DFT results

| compound | space group | case | theory | remark | conduction-band effective mass [m_0] | observed |
|---|---|---|---|---|---|---|
| fluorite-type SrCl2 | Fm-3m, No. 225 | (001) in-plane biaxial strain of -2% | PBEsol | doubtful | 0.39 | - |
| Ga2SeS | R3m, No. 160 | [1-100], [0001] shear strain component = +3.38% | PBE | - | 0.16 | - |
| GaAlSb2 (gallium aluminum antimonide) | P3m1, No. 156 | uniaxial strain ε = +0.75% along [11-20] | PBE+D3 | - | 0.04 | - |
| Sr2ZrSnO6 (strontium zirconium tin oxide) | P4/m, No. 83 | (001) in-plane biaxial strain of -1% | AM05 | - | 0.45 | - |
| Al2TaNbO8 | Immm | - | PBEsol | - | 0.85 | - |
| hexagonal diamond Si | P63/mmc | +1% biaxial strain in the (10-10) plane | LDA | doubtful: the gap is so narrow that the bands may be inverted | 0.27 | unstrained Si (phase not stated): electron mass 0.19 m_e (light electrons (smaller of two masses)) |
| HfZrO4 (hafnium zirconium oxide) | Pmmn, No. 59 | uniaxial strain ε = +1% along [100] | LDA | - | 0.83 | - |
| TiO2 | P3121 | +1% uniaxial strain along [11-20] | mBJ | - | 1.37 | unstrained TiO2 (anatase, I41/amd): electron mass 1 m_e (smallest effective mass, slightly oxygen-deficient) |